DFT results

Crystal; Symmetry; System; Method; Electron band mass [mₑ]; experimental value
GaAlS3; #9; +1.5% biaxial strain in the (001) plane, other dimensions held; r2SCAN; 0.39; -
ScGa2BP4; #6; at 8 GPa; PBE; 0.49; -
ordered Al0.25Ga0.75P; #215; -; LDA (VWN); 0.31; -
TiO2-II; Pbcn; +2% biaxial strain in the (100) plane; LDA; 1.79; unstrained TiO2 (anatase, I41/amd): electron mass 1 m_e (single crystal)
Ca2Mg2OF6; #59; -; PBE+D3(BJ); 0.51; -
Pb2Zn2S3Se; #156; -; BLYP; 0.75; -
Pb2ZrHfO6; #99; +1% biaxial strain in the (001) plane, other dimensions held; PBE; 0.34; -
8H-SiC; P63mc; -; GFN1-xTB (tight binding); 0.53; SiC (α, P63mc): electron mass 0.6 m_e (averaged effective mass)
ordered In0.4Ga0.6N; #5; -; rSCAN; 0.11; -
Y3AlO6; #8; -; r²SCAN+D3(BJ)-ATM; 0.52; -
ordered ZnS0.5Te0.5; #156; -; PBE; 0.11; -
Ba2HfZrO6; #225; +1% biaxial strain in the (001) plane, other dimensions held; PBEsol; 0.48; -